{"formula": "Pnma ZrGe(001) on Pnma YCuS2(101)", "xc": "r2SCAN+rVV10", "shortest film–substrate distance [Å]": 2.27, "interface dipole [eV]": -0.57}
{"formula": "P6422 TaSi2(0001) on P-3m1 BaMg2Sb2(0001)", "xc": "r2SCAN+rVV10", "shortest film–substrate distance [Å]": 2.57, "interface dipole [eV]": 0.86}
{"formula": "PdSb₂ (110)/NiF₂ (110) stack", "xc": "r2SCAN+rVV10", "shortest film–substrate distance [Å]": 2.34, "interface dipole [eV]": -1.38}
{"formula": "Pm-3m Ni3Si(100) on I41/amd TiO2(112)", "xc": "r2SCAN+rVV10", "shortest film–substrate distance [Å]": 1.87, "interface dipole [eV]": -0.31}